Calculated properties

Formula & System & Theory & Remark & Result \\
\hline
stack of 7 WSe$_2$ monolayers arranged as AbA BcB CaC AbA BcB CaC AbA & stacking notation starts at the bottom, capitals mark anions & optB86b-vdW & not checked against measurements & lattice constant set equal to that of the freestanding monolayer 3.297 Å; interlayer binding energy E$_b$ per interface 24.87 meV/Å^2; electrostatic potential difference (vacuum above minus vacuum below) -304.8 mV; perpendicular 2D polarization P$_⊥$ (positive from bottom to top) -2.699 pC/m \\
3-layer stack of InSe in AbbA BaaB AbbA stacking & stacking notation starts at the bottom, capitals mark anions & rev-vdW-DF2 & not checked against measurements & lattice constant set equal to that of the freestanding monolayer 4.035 Å; interlayer binding energy E$_b$ per interface 15.51 meV/Å^2; electrostatic potential difference (vacuum above minus vacuum below) 0.0 mV; perpendicular 2D polarization P$_⊥$ (positive from bottom to top) 0.000 pC/m \\
6-layer stack of BN in Ab Bc Ca Ab Bc Ca stacking & stacking notation starts at the bottom, capitals mark anions & optB86b-vdW & not checked against measurements & lattice constant set equal to that of the freestanding monolayer 2.510 Å; interlayer binding energy E$_b$ per interface 25.64 meV/Å^2; electrostatic potential difference (vacuum above minus vacuum below) 723.5 mV; perpendicular 2D polarization P$_⊥$ (positive from bottom to top) 6.406 pC/m \\
stack of α-In2Se3 (fourfold side down), α-In2Se3 (fourfold side down) and α-In2Se3 (fourfold side up) (bottom to top) in AbBcA BcCaB CbAaC stacking & stacking notation starts at the bottom, capitals mark anions & rev-vdW-DF2 & not checked against measurements & lattice constant set equal to that of the freestanding monolayer 4.057 Å \\
MoS$_2$ (6 layers, stacked AbA BcB CaC AbA BcB CaC) & stacking notation starts at the bottom, capitals mark anions & rev-vdW-DF2 & not checked against measurements & lattice constant set equal to that of the freestanding monolayer 3.163 Å; interlayer binding energy E$_b$ per interface 22.67 meV/Å^2; electrostatic potential difference (vacuum above minus vacuum below) -316.6 mV; perpendicular 2D polarization P$_⊥$ (positive from bottom to top) -2.803 pC/m \\
3-layer WS$_2$ with AbA BaB AbA stacking & stacking notation starts at the bottom, capitals mark anions & optB86b-vdW & not checked against measurements & lattice constant set equal to that of the freestanding monolayer 3.168 Å; interlayer binding energy E$_b$ per interface 25.30 meV/Å^2; electrostatic potential difference (vacuum above minus vacuum below) 0.0 mV; perpendicular 2D polarization P$_⊥$ (positive from bottom to top) 0.000 pC/m \\
a stack of WSe2, MoSe2 and WSe2 (bottom to top) in AbA BcB AbA stacking & sites lettered from the bottom, anions in capitals, strained to a common lattice & optB86b-vdW & not checked against measurements & lattice constant 3.295 Å; interlayer binding energy E$_b$ per interface 24.95 meV/Å^2; electrostatic potential difference (vacuum above minus vacuum below) 0.0 mV; perpendicular 2D polarization P$_⊥$ (positive from bottom to top) 0.000 pC/m \\
4-layer stack of H-MoTe2 in AbA BcB AbA BaB stacking & stacking notation starts at the bottom, capitals mark anions & LDA & not checked against measurements & lattice constant set equal to that of the freestanding monolayer 3.465 Å; electrostatic potential difference (vacuum above minus vacuum below) -1.1 mV; perpendicular 2D polarization P$_⊥$ (positive from bottom to top) -0.010 pC/m \\